Within HSE06+SOC, an AlAsP (P fraction 0.1875)/ZnMgS (Zn fraction 0.125) heterostructure, pseudomorphic on ZnS0.125Se0.875(110) (remark: this method failed a lab check: barrier for electrons) is found to have a barrier height for electrons going from AlAs0.8125P0.1875 to Zn0.125Mg0.875S of 0.238 eV.

a β-AlGaO3/β-(Al0.75Ga0.25)2O3 heterostructure, pseudomorphic on β-AlGaO3(−201) was studied in a dielectric-dependent hybrid+SOC, where its barrier height for electrons going from β-AlGaO3 to β-(Al0.75Ga0.25)2O3 equals 0.396 eV, its calculated Eg(β-AlGaO3) equals 6.335 eV and its calculated Eg(β-(Al0.75Ga0.25)2O3) equals 6.933 eV.